Simulation summary

Compound; Space group; Method; Result
monoclinic Rb2Sc2ZrS6; #12; r2SCAN+rVV10; "EFG tensor eigenvalue Vzz for Rb -7.26 ×10²¹ V/m²; asymmetry parameter η of the Rb EFG tensor 0.02; absolute value of the nuclear quadrupole coupling constant of rubidium 23.4 MHz; Rb NQR frequency ν_NQR (highest line) 11.7 MHz; EFG tensor eigenvalue Vzz for Sc 0.121 ×10²¹ V/m²; asymmetry parameter η of the Sc EFG tensor 0.58"
tetragonal Ti4VGe3; #140; DFT (r2SCAN); "Ti 3d orbital occupancy per atom 3.0; barycentre of the filled part of the Ti 3d band referenced to the Fermi energy -1.57 eV; V 3d orbital occupancy per atom 3.9; barycentre of the filled part of the V 3d band referenced to the Fermi energy -1.61 eV; Ge 4s orbital occupancy per atom 1.4; barycentre of the filled part of the Ge 4s band referenced to the Fermi energy -9.24 eV"
orthorhombic La2Cu3Zn2; #63; DFT (r2SCAN); "width of the hyperbolic frequency range 0.00 eV; ⟨ε2^inter⟩ (800–2500 nm) 51"
hexagonal CsV3O6(SeO3)2; #173; DFT (r2SCAN); "electron mass m* in the basal (ab) plane 7.0 m_e; me* along c 26 m_e"
monoclinic La2Cr2C3; #12; DFT (r2SCAN); "single-crystal elastic constant C44 34.0 GPa; single-crystal elastic constant C55 55.0 GPa; single-crystal elastic constant C66 73.1 GPa; single-crystal elastic constant C15 -12.1 GPa; single-crystal elastic constant C25 11.5 GPa; single-crystal elastic constant C35 17.5 GPa"
Sc2V2Ge2C; I4/mmm; DFT (r2SCAN); "ħω_p 1.84 eV; root-mean-square Fermi velocity 2.00 ×10⁵ m/s; λ × ρ0 32.5 ×10⁻¹⁶ Ω m²; smallest principal plasma frequency 1.81 eV; maximum plasma energy ħω_p 1.85 eV; ρλ along the most favorable axis 31.1 ×10⁻¹⁶ Ω m²"
orthorhombic CaAgAs; #62; DFT (r2SCAN); effective mass of electrons 0.13 m_e
orthorhombic Bi2ZrS5; #63; r2SCAN+rVV10; ΔEf -0.8 eV atom⁻¹
VSbSe; C2/m; r2SCAN+rVV10; "absolute value of the nuclear quadrupole coupling constant of antimony 469 MHz; Sb NQR frequency ν_NQR (highest line) 140 MHz; EFG tensor eigenvalue Vzz for Se -4.82 ×10²¹ V/m²; asymmetry parameter η of the Se EFG tensor 0.10"
tetragonal KAcSnO4; #107; DFT (r2SCAN); "nearest-neighbour bond length d(Sn–O) 2.01 Å; nearest-neighbour bond length d(Ac–O) 2.41 Å; nearest-neighbour bond length d(K–O) 2.57 Å"
monoclinic K2TiBr4Cl2; #12; r2SCAN + SOC; r2SCAN band gap with spin-orbit coupling 1.70 eV
tetragonal YRh4ZnGa2; #123; DFT (r2SCAN); "PDOS(EF) of yttrium 4d orbitals per eV per atom of Y 0.13; PDOS(EF) of rhodium 4d orbitals per eV per atom of Rh 0.25; PDOS(EF) of zinc 3d orbitals per eV per atom of Zn 0.014; PDOS(EF) of gallium 4s orbitals per eV per atom of Ga 0.027; PDOS(EF) of gallium 4p orbitals per eV per atom of Ga 0.11"
triclinic C7H16ClN3SSn; #2; r2SCAN+rVV10; V/N 10 A^3/atom
trigonal LiAgPdBr6; #163; r2SCAN+rVV10; "nearest-neighbour bond length d(Pd–Br) 2.50 Å; nearest-neighbour bond length d(Li–Br) 2.66 Å; nearest-neighbour bond length d(Ag–Br) 2.79 Å"
Ca2RuInN; P4/mmm; DFT (r2SCAN); "small-sphere absorption in water over the 400–700 nm range 25 μm²/μm³; small-sphere absorption in water over the 700–1350 nm range 5.3 μm²/μm³"
BaSc4Si5O17; P21/m; DFT (r2SCAN); "conduction-band density-of-states effective mass 5.3 m_e; effective DOS Nc (T = 300 K) 3.1e+20 per cm³; energy of the next conduction band above the lowest one 0.00 eV; hole effective mass 14 m_e; m*_DOS,h 13 m_e; effective valence band density of states (300 K) 1.2e+21 per cm³"
tetragonal La2Pt3AlGe4; #115; DFT (r2SCAN); electronic density of states at the Fermi level N(EF) 0.34 per eV per atom
monoclinic CaHfGeO5; #15; DFT (r2SCAN); effective mass of electrons 0.46 m_e
monoclinic Mg2Pd8In; #12; DFT (r2SCAN); "Pd 4d orbital occupancy per atom 9.5; barycentre of the filled part of the Pd 4d band referenced to the Fermi energy -2.58 eV; In 5s orbital occupancy per atom 1.1; barycentre of the filled part of the In 5s band referenced to the Fermi energy -6.25 eV; In 5p orbital occupancy per atom 2.0; barycentre of the filled part of the In 5p band referenced to the Fermi energy -3.62 eV"
orthorhombic RbMnAuS2; #67; r2SCAN+rVV10; ΔEf -1.0 eV atom⁻¹
ScMn3Rh4; Im-3m; DFT (r2SCAN); "ε2^inter(0.5 eV) 52; ε2^inter(0.75 eV) 21; ε2^inter(1 eV) 19; ε2^inter(1.25 eV) 29; ε2^inter(1.5 eV) 25; ε2^inter(2 eV) 17"
MnGaSn; I4/mmm; DFT (r2SCAN); worst-axis resistivity scaling figure of merit ρ0 × λ 14.5 ×10⁻¹⁶ Ω m²
orthorhombic Cu2In3Ga9; #71; DFT (r2SCAN); "bare conduction-electron plasma energy Ep 6.65 eV; minimum Drude plasma frequency over polarization directions 6.18 eV; energy of the lowest-lying plasmon 13.19 eV; negative of the ratio of the real to the imaginary part of the permittivity at 633 nm 1.3; total solar absorptance of an opaque surface 16 %; VLT (10 nm film) 10 %"
orthorhombic MnIrO4; #65; r2SCAN+U; "average Mn Bader charge 1.95 e; average Ir Bader charge 2.02 e; average O Bader charge -0.99 e"
SrTeO4; P2/c; DFT (r2SCAN); "me* at 6° from c 0.51 m_e; conduction-band effective mass along b 0.59 m_e; mn* at 6° to the bc-plane normal 0.65 m_e"
orthorhombic NiRh3Ga; #63; DFT (r2SCAN); "EFG tensor eigenvalue Vzz for Ni 0.44 ×10²¹ V/m²; asymmetry parameter η of the Ni EFG tensor 0.18; absolute value of the nuclear quadrupole coupling constant of nickel 1.74 MHz; Ni NQR frequency ν_NQR (highest line) 0.876 MHz; EFG tensor eigenvalue Vzz for Ga -2.16 ×10²¹ V/m²; asymmetry parameter η of the Ga EFG tensor 0.31"
tetragonal Cs3CdCl5; #140; r2SCAN+rVV10; "linear pressure coefficient of Eg 52.7 meV/GPa; theoretical hydrostatic deformation potential of the gap (dE_g/dlnV) -0.82 eV; theoretical rate of change of the minimum vertical gap with the natural logarithm of volume -0.82 eV; K 15.6 GPa"
monoclinic LiCa2SiN3; #14; r2SCAN shifted to the HSE06 gap; "direct optical absorption onset E_onset at 1 μm⁻¹ 4.09 eV; theoretical blueshift of the absorption onset from the bandgap 0.08 eV; direct optical absorption onset E_onset at 10 μm⁻¹ 4.50 eV; linear absorption coefficient (direct transitions, 589 nm) 0.00 per μm; limiting efficiency of a 0.5-micrometre-thick solar cell based on the direct absorption spectrum 0.0 %"
hexagonal Co6Sn5B2; #189; DFT (r2SCAN); density of states at the Fermi level with spin-orbit coupling 0.31 per eV per atom
monoclinic Se; #9; r2SCAN+rVV10; Se–Se nearest-neighbor distance 2.29 Å
La2Zn2Sn; P4/mbm; DFT (r2SCAN); ΔEf -0.6 eV atom⁻¹
orthorhombic TiNiRuPt; #47; DFT (r2SCAN); "site-projected magnetic moment of Ti -0.10 μB; site-projected magnetic moment of Ni 0.38 μB; site-projected magnetic moment of Ru 0.30 μB; site-projected magnetic moment of Pt 0.10 μB"